Computed values

When lithium monophosphide [P21/c, monoclinic] is calculated with G0W0 from r2SCAN, the onset of fast impact ionization (II) by conduction electrons in one-shot GW is 4.74 eV, the calculated G0W0 quasiparticle gap used in the ionisation rate calculation is 1.71 eV, the fast impact ionisation onset E_onset for holes (G₀W₀) is 4.3 eV and the electron lifetime τ(Ec + 15 eV) from G_0W_0 is 0.44 fs.

When ThIr3B2 [P6/mmm, hexagonal] is calculated with GGA-PBEsol, the bulk elastic modulus is 276 GPa.